Simulation summary

TiTa4NbGe3 in R3; HSE06; energy of formation 0.0 eV/atom
CdHg3Zn2S6 in P3m1; r2SCAN+rVV10; energy of formation -0.6 eV/atom
Ga2 In4 P5 Sb1 in #5; PET-OMAD-S (machine-learned potential); energy of formation -0.2 eV/atom
As1 Ga3 In3 N5 in #8; PET-OMat-S (machine-learned potential); energy of formation 0.0 eV/atom
Fe1 Ge4 Mn3 Y2 in #21; PBEsol; energy of formation -0.5 eV/atom
Au1 Mn1 Pd2 in #123; r²SCAN; energy of formation -0.4 eV/atom
Al6 As1 N5 in #157; LDA (remark: doubtful: it includes the strain energy of another functional's geometry); energy of formation -1.4 eV/atom
Al1 C1 O1 Y1 in #166; N12 (remark: doubtful: it includes the strain energy of another functional's geometry); energy of formation -1.6 eV/atom
Al4 As5 In4 N2 P1 in #8; PBEsol; energy of formation -0.3 eV/atom
Ge2 Sn1 in #119; HSE06 (remark: doubtful: it includes the strain energy of another functional's geometry); energy of formation 0.1 eV/atom
Pt3 S2 Se2 Te2 in #12; HSE06 (remark: doubtful: it includes the strain energy of another functional's geometry); energy of formation -0.4 eV/atom
Fe1 Mn1 Ni2 in #160; optPBE-vdW (remark: doubtful: it includes the strain energy of another functional's geometry); energy of formation 0.0 eV/atom
Ag5 Mg4 Zr1 in #123; r2SCAN+SOC (remark: doubtful: it includes the strain energy of another functional's geometry); energy of formation -0.2 eV/atom
BaCu2P2 in P4/nmm; HSE06 (remark: doubtful: it includes the strain energy of another functional's geometry); energy of formation -0.5 eV/atom
Na2LaSbTeS3 in Pm; HSE06; energy of formation -1.3 eV/atom
Cl4 Cu6 S3 Se1 in #146; PBEsol; energy of formation -0.2 eV/atom